DFT results

initially bare β-Si3N4(10-10), after replacing 2.3 N per nm² by 3 Br each (1.32 nm² cell) was studied in r²SCAN+rVV10 (remark: a rebuilt layer, which a real surface needn't reach), where its VBM of the upper half of the slab vs. vacuum equals -5.45 eV and its lowest unoccupied state in the upper half of the slab, referenced to the vacuum level equals -2.43 eV.

interstitial hydrogen near the interfaces of a ZrO2/SiO2 bilayer dielectric on Si(001) (interface 3 (2nd SiO2/ZrO2) + 1.0 Å into a-ZrO2, 1 O bonds at charge +1, 2 Zr bonds at charge -1) was studied in r2SCAN (remark: one site in one model; shallow levels aren't counted; its depth differs with its charge), where its ground-state charge state in the p-type limit (E_F at the Si VBM) equals 1 e and its q at E_F = E_CBM of Si equals -1 e.